Computed values

compound & case & functional & remark & result \\
\hline
gas-phase abstraction Al(CH$_{3}$CH(CH$_{3}$)O)(CH$_{3}$)$_{2}$ + O → Al(CH$_{3}$C(CH$_{3}$)O)(CH$_{3}$)$_{2}$ + OH & - & PW6B95-D3(BJ)//ωB97X-D3(BJ) & - & reaction enthalpy at 298 K -50.2 kJ/mol \\
Fe_3 on α-cristobalite SiO$_{2}$(101) with 4.9 F/nm² & putative global minimum, unreacted with the surface & DFT (PBEsol) & the same calculation in r2SCAN+rVV10 missed its lab check; rests on an intact structure that is metastable against reacting with the surface; a cluster changed between flat and heaped in this method; the flat form isn't level & binding energy per atom against isolated adatoms (positive if bound) 2.31 eV; energy to detach one atom as an isolated adatom 3.46 eV; energy per atom relative to the bulk metal 3.25 eV; binding energy per atom against free atoms (positive if bound) 2.40 eV \\
reactant complex (RC) for the insertion reaction CuI + SiF$_{2}$ → Cu(SiF$_{2}$I) in the gas phase & spin multiplicity 1 & ωB97X-D3(BJ) & - & Cu-I distance (bond that the reaction breaks) 2.38 Å; Cu-I Mayer bond order (bond that the reaction breaks) 1.08; Cu-Si distance (bond that the reaction forms) 2.19 Å; Cu-Si Mayer bond order (bond that the reaction forms) 0.98; Si-I distance (bond that the reaction forms) 4.57 Å; Si-I Mayer bond order (bond that the reaction forms) 0.08 \\
amorphous Si$_{3}$N$_{4}$ surface bearing 4.3 F nm⁻² and 4.3 NH nm⁻² & Cl atom (bonded to B; one of 3 alike) of intact adsorbed BCl3, adsorption density 0.86 nm⁻² & HSE06 ΔSCF on r²SCAN+rVV10 geometries & its lab check passed, but had no case like this; one small patch, and a learned potential made the glass; the surface is metastable, as it has a lower form & core-level Cl 2p3/2 binding energy (from the vacuum level of the adsorbate-free surface, calibrated to one measured line) 203.61 eV \\
V_Si near the Si$_{4}$O$_{5}$N$_{2}$/Si(001) interface & in Si, 2.1 Å from interface 1, site coordinated by 4 Si, E$_{F}$ at the Si VBM, chemical potential referenced to Si & DFT (r2SCAN) & one site in one model; not checked against measurements & formation energy (charge +2) 3.86 eV; formation energy (charge +1) 3.65 eV; formation energy (charge -1) 4.22 eV; formation energy (charge -2) 5.36 eV \\
isolated Ag adatom on Al(110) & - & transition-state theory on RPBE with r²SCAN+rVV10's prefactor & the same calculation in r2SCAN+rVV10 missed its lab check on barriers & rate per path of hopping in the easiest direction (25 °C) 300000 s⁻¹; rate per path of hopping in the easiest direction (100 °C) 7.3e+06 s⁻¹; rate per path of hopping in the easiest direction (250 °C) 2.8e+08 s⁻¹; rate per path of hopping in the easiest direction (400 °C) 2.1e+09 s⁻¹ \\
indium zinc oxide (amorphous, 1 In per 1 Zn) & Zn atom (neighbours O at 1.92, 1.94 and 2.03 Å; H at 1.77 Å; nearest metal Zn at 2.73 Å; 1.77 Å from the defect) at an O vacancy holding one H (charge +1; as H on metal; the missing O was bonded to 1 In and 3 Zn; nearest metals Zn at 2.0 Å, In at 2.2 Å, Zn at 2.3 Å, In at 3.0 Å and Zn at 3.1 Å) & DFT (r2SCAN) & not checked against measurements; a learned potential made the glass; includes a lasting rearrangement of the glass; without the cell's charged background, about 0.2 eV higher per unit of positive charge; with the core hole its sign may differ & initial-state Zn 1s binding-energy shift (relative to its element's mean in the defect-free film) 0.52 eV; initial-state Zn 1s binding-energy shift (relative to the same atom without the defect) 0.63 eV \\
gas-phase dissociation MnCp(CO)2(PF3)⁻ → Mn(CO)2(PF3)⁻ + Cp & - & ωB97M-V//ωB97X-D3(BJ) & not checked against measurements; the double hybrid and the other functionals disagree; a ground state's spin is unsure; spin-contaminated & dissociation energy at 0 K 3.70 eV \\
SiH3SiH2SiH2 adsorbed on Ru/Si-terminated CsCl-type RuSi(110) precovered with 2.1 tmm per nm² & 0.97 nm² cell, tmm: trimethylenemethane & r²SCAN+rVV10//rev-vdW-DF2 & the same calculation in rev-vdW-DF2 missed its lab check on clean surfaces; the surface itself rearranges; an adsorbate has partly split & formation energy (against SiH4(g) and H2(g)) -3.56 eV; change in adsorption energy from the clean surface (positive if weaker) 0.00 eV \\
fluorinated monoclinic HfO2(-111), with 18.3 F per nm² & surface Hf atom (bonded to 7 O and F; 5.5 Å below the adsorbate-free surface's top heavy atom) beside intact adsorbed InMe3, coverage 0.76 per nm² & PBEsol ΔSCF on r²SCAN+rVV10 geometries & its lab check passed, but had no case like this; the surface is metastable, as it has a lower form; partly dissociated, with a bond stretched by over 18%; at best metastable, as a reacted form is lower; a bond of the surface opens; less sure for a transition metal in a compound & core-level Hf 4f7/2 binding-energy shift (relative to the substrate's own line) 0.03 eV \\
C(CH$_{2}$CH$_{3}$)CH$_{2}$CH$_{2}$CH$_{2}$CH$_{2}$ ring adsorbed on Co/Si-terminated CoSi$_{2}$(110) & - & optB88-vdW//rev-vdW-DF2 & the same calculation in rev-vdW-DF2 missed its lab check & formation energy (against CH4(g) and H2(g)) 4.52 eV \\
sublimation Al2(C7H17N2O)2(Me)4(s) → Al2(C7H17N2O)2(Me)4(g) (C7H17N2O has SMILES CN(C)CC([O-])CN(C)C) & P$\bar{1}$ molecular solid, Z(prim) = 1, packing assumed isostructural with the In analogue (hypothetical), ordered approximant of a disordered structure & r²SCAN+rVV10//rev-vdW-DF2 & the same calculation in rev-vdW-DF2 missed its lab check on differences between like compounds & sublimation enthalpy at 298 K 135.7 kJ/mol \\
GaN & strontium at the gallium position (SrGa), charge +1, spin 1, about Cs symmetry, nucleus: Ga with 4 N at 1.91 to 1.96 Å, 1.96 Å from the atom with the most spin, mean of 2 alike & PBEsol on HSE06 geometries & the isotropic part lacks core polarization & isotropic ⁶⁹Ga hyperfine coupling a -29.0 MHz; axial ⁶⁹Ga hyperfine coupling b (A∥ = a + 2b) -0.58 MHz \\
gallium zinc oxide (amorphous, 1 Ga per 1 Zn) & O atom (of those within 4 Å) whose 1s level changes most at an O vacancy (charge +2) & HSE06 on r²SCAN geometries & such values missed their lab check; a learned potential made the glass; most sites include a lasting rearrangement of the glass & size of the quadrupole coupling C_Q of ¹⁷O (mean over the 5 sites where it's bonded to 3 Ga) 5.96 MHz; size of the quadrupole coupling C_Q of ¹⁷O (mean over the 5 sites where it's bonded to 3 Ga and 1 Zn) 2.94 MHz; size of the quadrupole coupling C_Q of ¹⁷O (mean over the 7 sites where it's bonded to 1 Ga and 2 Zn) 4.92 MHz \\
O dangling bond (backed by three Hf) with F in place of the O near the interface of amorphous HfO2 on monolayer WS2 & 1.9 angstroms inside the HfO$_{2}$ (amorphous) from interface 1 & HSE06+D3(BJ) & one site in one model & net spin moment (charge state 0) 0.00 μB; length of the F atom's shortest bond, to Hf (charge state 0) 2.221 Å; intrinsic atomic orbital (IAO) charge of the F atom (charge state 0) -0.56 e \\
free pair of neutral rhenium and osmium atoms & zero of energy at infinitely separated atoms, lowest electronic state obtained & scalar-relativistic CCSD(T) & not checked against measurements; lacks spin-orbit coupling, which matters here; less sure, as one determinant describes the pair poorly & interaction energy (1.8 Å apart) -0.117 eV; interaction energy (2 Å apart) -2.400 eV \\